OSG (SiCOH) with a Si-CH2-Si to Si-O-Si ratio of 1:3 (Si32C16O48H32 cell), one triplet O2 molecule, lowest-energy site in one cell, centered 2.69 Å from the nearest atom of the pristine glass, shortest contact O–H 2.76 Å | r²SCAN on r²SCAN+rVV10 geometries (remark: not checked against measurements; the glass is a bond-switching model; the search can miss sites where the gas takes an electron or reacts) | solution energy (from the free gas, negative if bound) -0.08 eV
4H-SiC(0001), with one OH on each top Si atom, surface C atom (bonded to 4 Si; 2.3 Å below the surface's top heavy atom; one of 12 alike) | r²SCAN+rVV10 (remark: an idealized termination) | shortest bond length C-Si 1.87 Å | longest bond length C-Si 1.89 Å
non-crystalline InGaZnO4, Ga atom (bonded to 5 O; 3.37 Å from the defect) at an O vacancy (charge +2; the missing O was bonded to 2 In and 1 Zn; nearest metals Zn at 2.1 Å, In at 2.2 Å, In at 2.4 Å, Ga at 3.1 Å and Ga at 3.4 Å) | LAK on r²SCAN geometries (remark: such values missed their lab check; a learned potential made the glass; the sign means little, as η is near 1) | quadrupole coupling C_Q of ⁷¹Ga -10.6 MHz
Al2O3 [R-3c], corundum-type structure, in shear on (11-20) along [1-100], other stresses relaxed | DFT-r2SCAN (remark: past the first instability in r2SCAN) | true shear stress (at 17.5% shear strain) 20.5 GPa | true shear stress (at 19.2% shear strain) 20.1 GPa | true shear stress (at 21% shear strain) 19.2 GPa
gas-phase DEA reaction OsO2 + e⁻ → OsO + O⁻ | CCSD(T)//ωB97X-D3(BJ) (remark: not checked against measurements; some of this molecule's thresholds have a large triples correction; a ground state's spin is unsure; lacks the spin-orbit correction) | thermochemical threshold energy at 0 K 5.09 eV
bare Cu(111), tricarbonyl(trimethylenemethane)ruthenium adsorbed on a full inhibitor layer of diethyl sulfide (bound by Et2S → C4H9S* + ½ H2; 2.7 per nm²), 1.48 nm² cell | optB88-vdW//r²SCAN+rVV10 (remark: not checked against measurements) | molecular adsorption energy (negative if bound) -0.50 eV
amorphous In-Zn mixed oxide with a molar In-to-Zn ratio of 1:2, Zn atom (neighbours O at 1.90, 1.91 and 1.95 Å; H at 1.85 Å; nearest metal In at 3.04 Å; 1.85 Å from the defect) at an O vacancy holding two H (charge +2; as one H on metal and a hydroxyl; the missing O was bonded to 2 In and 2 Zn; nearest metals Zn at 1.9 Å, In at 2.0 Å, In at 2.3 Å, Zn at 3.0 Å and Zn at 3.5 Å) | r²SCAN ΔSCF (remark: not checked against measurements; a learned potential made the glass; without the cell's charged background, about 0.2 eV higher per unit of positive charge) | core-level Zn 2p binding-energy shift (relative to its element's mean in the defect-free film) 0.40 eV
monoclinic hafnium oxide, H interstitial next to an Al-for-Hf substitution (H_i–Al_Hf), charge 0, C1 symmetry, local vibrational mode: the highest of 2, mainly a stretch of O-H | HSE06 at r²SCAN's lattice | harmonic wavenumber 3705 cm-1
O⁻ formation from gaseous NiOF by electron-induced ion-pair dissociation, leaving NiF⁺ | CCSD(T)//ωB97X-D3(BJ) (remark: not checked against measurements; some of this molecule's thresholds have a large triples correction) | thermochemical threshold energy at 0 K 12.00 eV
gas-phase reaction Cu(hfac)(py) → Cu(hfac) + pyridine, hfac: hexafluoroacetylacetonato, py: pyridine | a collision-limit estimate on CCSD(T)//PBE0-D3(BJ) (remark: not checked against measurements) | log10 of an upper bound on the high-pressure rate constant in s⁻¹ (200 °C) 0.6 | log10 of an upper bound on the high-pressure rate constant in s⁻¹ (300 °C) 3.7 | log10 of an upper bound on the high-pressure rate constant in s⁻¹ (400 °C) 6.0
wurtzite GaN with Lu on 50% of the cation sites, stress-free, one quasi-random Ga24Lu24N48 cell | DFT-HSE06 (remark: not checked against measurements) | static permittivity perpendicular to c (at fixed strain) 10.73 | static permittivity along c (at fixed strain) 14.17
reaction Al(EtCp)I* → Al(EtCp)* + I* on Al/Ni-terminated NiAl(110) | RPBE//rev-vdW-DF2 (remark: this method puts whole depositions too far uphill) | reaction energy (each species adsorbed separately) -0.70 eV